Computed values

We ran DFT-HSE06 on rhombohedral Ga2Al5P4Sb3 (R3m, No. 160) (remark: doubtful: it includes the strain energy of another functional's geometry) and found that its formation energy is -0.4 eV per atom.

When monoclinic ordered Cs0.2Rb0.4K0.4H (C2/m, No. 12) is calculated with DFT-r2SCAN, the formation energy is -0.3 eV per atom.

When Sc2Pd2Zn (Immm) is calculated with r²SCAN+rVV10 (remark: doubtful: it includes the strain energy of another functional's geometry), the formation energy is -0.8 eV per atom.

When AgBiSTe (R3m) is calculated with PET-OMAD-S (machine-learned potential), the formation energy is -0.2 eV per atom.

We ran PET-OMAD-S (machine-learned potential) on GeSi5 (I-4m2) and found that its formation energy is 0.0 eV per atom.

We ran DFT-PBEsol on In7Sn3 (C2/m) and found that its formation energy is 0.0 eV per atom.

We ran optB86b-vdW on tetragonal CdCrSn (P4/nmm, No. 129) (remark: doubtful: it includes the strain energy of another functional's geometry) and found that its formation energy is 0.2 eV per atom.

When Ni3PtSi8 (Pm-3m) is calculated with DFT-PBEsol, the formation energy is -0.4 eV per atom.